DFT results

Compound & Space group & Method & Result \\
\hline
monoclinic H$_6$Si$_2$C$_2$O$_3$ & C2 & HSE06 & calculated band gap 7.18 eV \\
monoclinic Ga$_3$Ni$_8$LiO$_{16}$ & C2 & r2SCAN & bulk modulus 187 GPa \\
tetragonal RhCo$_2$Mn$_2$Sb$_2$ & P$\bar{4}$m2 & r2SCAN & shear modulus 67 GPa; modulus of elasticity in tension 173 GPa \\
TbNiIrAs2 & P4/nmm & r2SCAN & E$_{form}$ -0.85 eV per atom \\